At the G0W0@HSE06 level, rutile O2Sn in P4_2/mnm (start: HSE06) shows a minimum direct G0W0 band gap (HSE06 starting point) of 3.90 eV and a G0W0 offset of the lowest direct gap above the band gap (HSE06 starting point) of 0.00 eV. In experiments on it, the band gap is 3.5 eV (approximate).